1. chalcopyrite CdSiAs₂: HSEsol optical dielectric constant 10.68, lowest zone-centre optical mode frequency 52 1/cm, maximum zone-center phonon frequency with LO-TO splitting 417 1/cm; vs experimental value: electronic permittivity 11.6 (in the basal plane)